At the HSE06 hybrid DFT level, AlGeTe3 (P-31m) (on the lattice of InGeTe3) shows a calculated VBM–CBM gap of 1.26 eV.

According to DFT (PBEsol), BaZrPbO5 (C2/c) (+1% biaxial strain in the (100) plane, other dimensions held) has a hole effective mass (harmonic mean over directions) of 1.157 m_0, an elastic strain energy of 1.823 meV/atom and a half-trace of the in-plane stress tensor (compression negative) of 2.110 GPa.

At the r2SCAN meta-GGA level, orthorhombic Ag2Ga2Se3S (Fmm2) shows a calculated direct band gap of 0.883 eV.

At the PBEsol+D3 level, monoclinic C6H18Cl4P2Si (P21/c) (at 2 GPa) (remark: doubtful) shows a hole effective mass (harmonic mean over directions) of 3.517 m_0.